Calculated properties

GGA-PBEsol predicts that AlIn3PNSb2 (space group Pmm2) (superlattice period 1 + 1) has a formation energy per atom of 0.0 eV/atom.